ZB GaAs by an optimally tuned hybrid with spin-orbit coupling -> theoretical energy gap 1.25 eV [lab value: band gap = 1.4 eV (zincblende)]